Calculated properties

Ca2ZnGa (Pmc21) / r2SCAN / density: 3.39 g/cm³ / energy above competing phases: 23 meV/atom / cohesive energy: 2.50 eV/atom / states at Fermi level: 0.64 per eV per atom
BaHg3Te5Zn (P2_13, #198) / r2SCAN+rVV10 / volume: 33.9 Å³ per atom
S2Sc2Se (Immm, #71) / G₀W₀@r2SCAN (with r2SCAN's spin-orbit coupling added) / calculated least direct gap by G0W0 with spin-orbit coupling: 3.03 eV / calculated excess of the least direct gap over the band gap by G0W0 with spin-orbit coupling: 0.49 eV
BCTi2 (Pmma, #51) / r2SCAN / net magnetic moment: 0.00 μB per atom
Pd3Zr (Pm-3m, #221) / PBEsol / net magnetic moment: 0.00 μB per atom
BaSr4Te5 (C2/m) / HSE06 / calculated band gap: 2.42 eV
B2 GaNi / r2SCAN / shear modulus: 50 GPa / Young's modulus: 138 GPa
AsO2 (P2_1, #4) / HSE06 / calculated least direct gap: 5.41 eV / calculated band gap with spin-orbit coupling: 5.33 eV
AsBiSe3 (P2_1/c, #14) / r2SCAN+D4 / volume: 27.6 Å³ per atom
Zn2InTaO6 (R3) / r2SCAN / density: 7.62 g/cm³ / energy above competing phases: 49 meV/atom / cohesive energy: 5.22 eV/atom
Ba8O24Ru4TaW3 (Pm-3m, #221) / r2SCAN / largest atomic moment: 0.23 μB / magnetisation: 0.02 T / size of the spin polarisation at Fermi level: 96 % / lead of parallel spins over the best other order: 16 meV per magnetic atom
Cs2N6Zr5 (P-3, #147) / r2SCAN+rVV10 / volume: 28.7 Å³ per atom